{"formula": "MgHgS2", "sg": "R3m, rhombohedral", "case": "in the MgCdS2 lattice", "xc": "PET-MAD-S 1.6 (machine-learned potential)", "lowest optical phonon frequency at Γ (imaginary shown as negative) [cm^-1]": 46.12}
{"formula": "stannite CuZn2InSe4", "xc": "PET-OMAD-S (machine-learned potential)", "formation energy from the elements [eV/atom]": -0.53}
{"formula": "LiMnOF2", "sg": "C2/c, monoclinic", "xc": "PBE+U", "atomic volume [Å3/atom]": 11.3}
{"formula": "Mn4CP2", "sg": "P-62m, hexagonal", "xc": "DFT (PBE)", "calculated E_g sampled on the k-grid (possibly larger than the full-zone gap, set to 0 when less than 0.1 eV) [eV]": 0.00}
{"formula": "As2FeAlO6", "sg": "Pmm2, orthorhombic", "xc": "vdW-DF-C09", "net spin moment [μ_B/atom]": 0.50}
{"formula": "Sn2GeSi5", "sg": "Cm, monoclinic", "xc": "PW91", "formation energy from the elements [eV/atom]": 0.16}
{"formula": "orthorhombic potassium niobate", "case": "Pm starting geometry", "xc": "DFT (PBEsol)", "energy difference ΔE with respect to the P4mm phase [meV/atom]": -2.01}
{"formula": "YTi2CoH6", "sg": "Amm2, orthorhombic", "xc": "DFT-LDA", "atomic volume [Å3/atom]": 8.2}
{"formula": "TiO2 (titanium dioxide)", "sg": "Fm-3m, cubic", "case": "in the HfO2 lattice", "lab value": "unstrained TiO2 (anatase, I41/amd): electron mass = 1 m_e (smallest effective mass, slightly oxygen-deficient)", "xc": "r2SCAN meta-GGA", "CBM effective mass [m_e]": 1.03}
{"formula": "Al2AsN", "sg": "P4/mmm, tetragonal", "case": "ε_[100] = -1.5%, uniaxial", "xc": "PET-MAD-S 1.6 (machine-learned potential)", "strain energy per atom [meV/atom]": 2.579, "uniaxial stress (tension positive) [GPa]": -4.035}
{"formula": "HfNb2", "sg": "Fd-3m, cubic", "xc": "SCAN", "electronic DOS in a window of about ±0.2 eV centered on the Fermi energy [states/eV per atom]": 1.834}
{"formula": "VPF", "sg": "Cmmm, orthorhombic", "case": "in the NbPF lattice", "xc": "PW91", "net spin moment [μ_B/atom]": 0.50}
{"formula": "Ge4SSe3", "sg": "Pm", "case": "+1% biaxial strain in the (001) plane", "xc": "rev-vdW-DF2", "hole conductivity effective mass (directional harmonic mean) [m_e]": 0.484, "strain energy per atom [meV/atom]": 1.196, "mean biaxial stress (tension positive) [GPa]": 0.923}
{"formula": "InGaAlP3", "sg": "P3m1, trigonal", "case": "under biaxial strain of +1% in the (0001) plane", "xc": "GFN1-xTB (tight binding)", "atomic volume [Å3/atom]": 23.5}
{"formula": "ZrTaSi4", "sg": "F222, orthorhombic", "case": "+3% axial strain along [001] at fixed cross-section", "xc": "PET-MAD-S 1.6 (machine-learned potential)", "strain energy per atom [meV/atom]": 12.90, "uniaxial stress (tension positive) [GPa]": 8.707}
{"formula": "PbCd2S3", "sg": "Imm2, orthorhombic", "xc": "DFT (PBEsol)", "atomic volume [Å3/atom]": 27.5}